Simulation summary

compound; space group; method; result
Cs2Ca(SeO3)2; R-3m, no. 166; r²SCAN + SOC; "magnitude of the valence-band spin splitting 0.00 meV; valence-band spin-splitting coefficient α 0.00 eV Å; conduction-band spin splitting 0.00 meV; spin-splitting strength α in the conduction band 0.00 eV Å"
Hf3ZrO8; I-42m, no. 121; r²SCAN + SOC; "magnitude of the valence-band spin splitting 0.00 meV; conduction-band spin splitting 0.00 meV"